IrPtNi2Si4 [Pm] by r2SCAN (remark: doubtful: it includes the strain energy of another functional's geometry) => E_f -0.61 eV/atom
Mg4TeSe3 [R3m] by revTPSS => E_f -1.20 eV/atom
Bi2Sc4SeTe8 [Cm] by r2SCAN+D3(BJ) => E_f -1.05 eV/atom
Pt4Pd [R-3m] by PBE => E_f -0.02 eV/atom
Ca2SrPBi [P4/mmm] by LDA => E_f -0.98 eV/atom
KWN2F [P4/mmm] by PBE => E_f -0.78 eV/atom
Ge9C [Imm2] by PET-OMat-S (machine-learned potential) => E_f 0.21 eV/atom
CdZnSSe [R3m] by PBEsol => E_f -0.66 eV/atom
ordered SnZr0.5Ti0.5O3 [Amm2] by MACE-MPA-0 (machine-learned potential) => E_f -2.48 eV/atom
ordered WGe0.5Si0.5Te4 [Pmmm] by r2SCAN+rVV10 (remark: doubtful: it includes the strain energy of another functional's geometry) => E_f 0.31 eV/atom
ordered TiGe0.5Si1.5 [C2] by SevenNet-0 (machine-learned potential) => E_f -0.55 eV/atom
beta-MgPd3 by SevenNet-0 (machine-learned potential) => E_f -0.49 eV/atom
ordered Cd0.5Hg0.5Se0.5Te0.5 [P3m1] by r2SCAN => E_f -0.43 eV/atom
Pb2HgSeTe2 [I4mm] by PBE => E_f -0.29 eV/atom
HfWN2 [P-6m2] by PET-OMAD-S (machine-learned potential) => E_f -1.00 eV/atom
BaZn2Si2 [Imm2] by PBEsol => E_f -0.29 eV/atom